PET-OMat-S+D3(BJ) (machine-learned potential) run on trigonal ordered Cd0.25Zn0.75S0.5Se0.5 [P3m1] (remark: without LO-TO splitting) finished: top optical phonon = 320 cm⁻¹
DFT (PBE) run on tetragonal Pd4Se [P-421c] finished: density of states within about 0.2 eV of the Fermi level = 0.458 states/eV per atom
DFT (PBEsol) run on Pt6Li6Zn2SnGe [Fmm2] (remark: doubtful: it includes the strain energy of another functional's geometry) finished: energy of mixing from Pt3Li3ZnSn and Pt3Li3ZnGe in the Pmm2 structure = 0.439 meV/atom
HSE06 hybrid DFT run on alpha-LiSiNO, Cd_Li defect, 1 of 8 replaced (remark: doubtful) finished: net spin moment of the cell = 1 μB